Calculated properties

compound	symmetry	system	method	remark	result
amorphous SiO2 film surface with an areal OH density of 4.1/nm²	-	reaction O-H* + Ti(NMe2)4 → O-Ti(NMe2)3* + HNMe2 (Ti(NMe2)4 = tetrakis(dimethylamido)titanium) at a full inhibitor layer of acetic acid (bound by AcOH + OH* → C2H3O2* + H2O; 3.4 per nm²), 1.45 nm² cell	r²SCAN+rVV10	not checked against measurements; from a constrained structure, not a true saddle; one patch of a glass that a learned potential made; the slab has a lower form	transition-state energy (relative to the separated reactants) 0.14 eV; activation barrier (from the adsorbed state) 0.88 eV; shift of the transition-state energy by the inhibitor (inhibited less uninhibited surface, each at its best site) 1.51 eV
MoO3F2(H2O)²⁻ ion in water solution	-	distorted octahedral, singlet	ωB97M-V/SMD//B3LYP-D4 with no outer waters	-	intrinsic atomic orbital charge on Mo 1.87 e; mean intrinsic atomic orbital charge per F ligand -0.72 e; mean intrinsic atomic orbital charge per oxo ligand -0.83 e; intrinsic atomic orbital charge on the water ligand 0.07 e; intrinsic atomic orbital charge on the most positive H 0.418 e
AlN (wurtzite), Li content 4.17% and P content 4.17% of cation sites	-	stress-free, one quasi-random Al44Li2P2N48 cell	HSE06	this method missed its lab check	computed band gap (counting any defect levels) 4.58 eV
clean W(110) surface	-	reaction [C4H7O]* + HfI4 → I* + [C4H7O]HfI3* at a full inhibitor layer of butanal (bound by butanal → C4H7O* + ½ H2; 4.0 per nm²), 1.48 nm² cell	r²SCAN+rVV10	not checked against measurements; a product has no bond to the surface, and might desorb	reaction energy (from the separated reactants to the adsorbed products) -0.84 eV
gas-phase dissociative electron attachment e⁻ + MePO3H2 → PO(OH)2⁻ + CH3	-	parent molecule: methylphosphonic acid	CCSD(T)//ωB97X-D3(BJ)	not checked against measurements	thermochemical threshold energy at 0 K 1.57 eV
sinoite (disilicon dinitride oxide)	-	oxygen vacancy (V_O), charge +1, spin 1/2, about Cs symmetry, nucleus: N with 3 Si at 1.69 to 1.75 Å, 1.69 Å from the atom with the most spin, mean of 2 alike, the higher in isotropic coupling's size of 2 such	HSE06	this charge is never the stable one	isotropic ¹⁴N hyperfine coupling a 13.0 MHz; axial ¹⁴N hyperfine coupling b (A∥ = a + 2b) 2.80 MHz; quadrupole coupling eQVzz/h of ¹⁴N -1.96 MHz; field-gradient asymmetry η 0.42; net spin on the atom (in its Voronoi cell) 0.054 electrons; net s spin on the atom (in its PAW sphere) 0.005 electrons
pseudomorphic V film on Ir(100)	-	-	rev-vdW-DF2	the same calculation in r2SCAN+rVV10 missed its lab check on wetting; the program warned about an electronic state	binding energy per atom of the first monolayer against free atoms (positive if bound) 5.98 eV
2×1-reconstructed (100) face of silicon with one hydrogen atom chemisorbed on every dimer atom	-	band of the antisymmetric C-H stretch of CH2 bonded to C and N (one mode per cell) at the reacting site after the step Si-H* + Hf(NEtMe)4 → Si-Hf(NEtMe)3* + HNEtMe, 1.2 nm² cell	r²SCAN+rVV10	not checked against measurements; this method's intensities are noisy on Si and Ge, and weak ones by twofold or more; the product may have lower forms	infrared intensity (per cell, field normal to the surface) 4.7 km/mol
peracetic acid-mediated oxidation of the Si–H bond of Si(GeH3)2F-H (a molecular model of SiGe) in water	-	3 further explicit waters, etchant at 1 mol/L, multistep oxidation	ωB97M-V/SMD//B3LYP-D4	this method missed its lab check	electronic energy of the reactant complex relative to the separated reactants -36.3 kJ/mol; electronic energy of the first transition state relative to the separated reactants (Si-O forms and 2 H transfers) -8.3 kJ/mol; electronic energy of the intermediate relative to the separated reactants (adduct) -16.4 kJ/mol; electronic energy of the second transition state relative to the separated reactants (H-O forms, Si-H breaks, O-O breaks and H transfer) 41.4 kJ/mol; electronic energy of the product complex relative to the separated reactants -487.3 kJ/mol
Hf2Si2O5N2 in the amorphous state	-	reaction Hf-N + H2O → Hf-OH + H-N of one molecule with one Hf-N bond, at one 2.12 Å bond picked as typical, with the attacked Hf bonded to 3 O and 2 N, and the leaving N to 1 Si and 2 Hf at angles of 99° and 135° to the bond, at the transition state	r²SCAN+rVV10	a learned potential made the glass; the attacked bond doesn't fully break	imaginary wavenumber with the rest of the glass held still 600 cm-1; distance from the attacked Hf to the leaving N 2.32 Å; distance from the attacked Hf to the molecule's O 2.20 Å; distance from the molecule's O to the transferred H 1.18 Å; distance from the leaving N to the transferred H 1.29 Å
Σ33 (225)[1-10] symmetric tilt grain boundary in fcc Al	-	-	LAK + Landauer transport	the same calculation in r2SCAN missed its lab check; a lower structure may exist; may depend on the cell's size; the boundary changed form in its last relaxation	specific resistance 0.406 fΩ m²; mean electron reflection probability 36.2 %; Landauer conductance per area 0.8929 ×10¹⁵ S/m²
elementary step *Al(acac)(CH3) → *Al(CH3) + *acac on IrAl(110) (Al/Ir-terminated)	-	acac: acetylacetonate	RPBE//rev-vdW-DF2	the saddle has no imaginary mode on a rigid slab; the surface itself rearranges; DFT didn't follow the whole path	activation barrier from the adsorbed reactant 1.31 eV
Y (yttrium)	P6_3/mmc	four-layer cubic inclusion on (0001), both faces together	PBEsol on r²SCAN geometries	not checked against measurements	fault energy 145 mJ/m²
a-HfO2/1L-WSe2 heterostructure	-	Hf atom (bonded to 5 O at 1.96 to 2.18 Å; 1.6 Å into the amorphous HfO2 from the interface) in a stack	r²SCAN ΔSCF on HSE06+D3(BJ) geometries	atoms' shifts narrowly missed their lab check; one small model of the interface; the frozen core made Hf's shifts 21% too large in test molecules	core-level Hf 4f binding-energy shift (relative to the mean line inside the amorphous HfO2) 0.08 eV
HfO2 with the monoclinic P21/c structure, Be acceptors on 3.12% of the cation sublattice, O-site vacancies (1.56%) providing charge compensation	-	clamped to the polar phase's (111) plane at 0% biaxial strain, in its own lowest orientation, one quasi-random Hf31BeO63 cell	LDA	not checked against measurements; the monoclinic phase is strongly distorted	mean static permittivity (at fixed strain) 22.7; static permittivity normal to the film (at fixed strain, with its long axis at about 55° to the film's normal, its twofold axis at about 55° to the film's normal and the normal within its acute angle) 20.2; mean optical permittivity 4.88; lowest principal static permittivity (at fixed strain) 15.6; middle principal static permittivity (at fixed strain) 21.6; highest principal static permittivity (at fixed strain) 31.0
Co thermal ALD on Co(0001) with Co(CO)3(NO) as the precursor and NH3 as the co-reactant	-	doses: 10 Pa for 2 s then 100 Pa for 10 s, with 5 s purges	a mean-field microkinetic model on optB88-vdW//rev-vdW-DF2 (worse than guessing on published processes)	this model missed its lab check; the model has no sink for the precursor's carbon, so any that stays limits growth; unlimited, CVD-like growth from an endless supply of gas, with solid CoN (which is unstable to its elements at 300 °C, and so stands for an impure film) favoured	net Co growth per cycle (300 °C) 61 atoms/nm²
amorphous HfO2 with 6.7 OH per nm²	-	reaction O-H* + MoCl5 → O-MoCl4* + HCl at a full inhibitor layer of butanethiol (bound by BuSH + OH* → C4H9S* + H2O; 3.3 per nm²), 1.19 nm² cell	optB88-vdW//r²SCAN+rVV10	not checked against measurements; from a constrained structure, not a true saddle; one patch of a glass that a learned potential made; the products lie above the transition state	transition-state energy (relative to the separated reactants) -0.05 eV; shift of the transition-state energy by the inhibitor (inhibited less uninhibited surface, each at its best site) 1.84 eV
Si3Ge (P-4m2) with Bi on 12.5% of the Ge sites (1.5×10²¹ cm⁻³)	-	ordered alloy, periodic array of neutral dopants, at the undoped r2SCAN lattice, no spin-orbit coupling	r2SCAN	not checked against measurements	computed band gap of the undoped host 0.553 eV
the third intermediate in the aqueous cleavage of the Si-O bond of Si(OSiH3)3-OH (a cluster model of SiO2) by water	-	3 further explicit waters, in pure water, associative path; at this point: adduct	B3LYP-D4/C-PCM	-	Si-O distance (bond to the leaving group) 2.024 Å
O-site F dopant in amorphous InGaZnO (In/Ga/Zn = 2/3/1)	-	at an O site originally bonded to Ga at 1.84 Å, Ga at 1.87 Å, In at 2.07 Å, Fermi level at the conduction band minimum, against ½F2 and ½O2	r2SCAN	a learned potential made the glass; not checked against measurements; one site in one model; in a larger cell the conduction band may take its electrons; includes a lasting rearrangement of the glass	formation energy (charge -1) 0.89 eV
gas-phase ion-pair formation e⁻ + Zr(OMe)4(OH2) → Zr(OMe)4⁻ + H2O⁺ + e⁻	-	-	ωB97M-V//ωB97X-D3(BJ)	not checked against measurements	thermochemical threshold energy at 0 K 13.41 eV
a-InGaO (In:Ga = 3:1)	-	Ga atom (bonded to 4 O; 3.22 Å from the defect) at interstitial H (charge -1; as H on metal; nearest metals In at 1.7 Å, Ga at 2.3 Å, In at 3.0 Å, Ga at 3.2 Å and Ga at 3.2 Å)	HSE06 on r²SCAN geometries	such values missed their lab check; a learned potential made the glass; the structure isn't a minimum in HSE06; usually not the lowest form at this charge; includes a lasting rearrangement of the glass	quadrupole coupling C_Q of ⁷¹Ga 27.8 MHz
the reaction CH2N* → CH2* + N* on Cu(111)	-	-	harmonic transition-state theory on r²SCAN+rVV10//rev-vdW-DF2	the same calculation in rev-vdW-DF2 missed its lab check on barriers	log10 of the forward rate constant in s⁻¹ (200 °C) -11.0; log10 of the forward rate constant in s⁻¹ (300 °C) -7.0; log10 of the forward rate constant in s⁻¹ (400 °C) -4.1; log10 of the backward rate constant in s⁻¹ (300 °C, per site at unit coverages) 7.5
the gas-phase dissociation SiMe2Br2⁻ → SiMeBr2⁻ + CH3	-	-	ωB97M-V//ωB97X-D3(BJ)	not checked against measurements	dissociation energy at 0 K 1.71 eV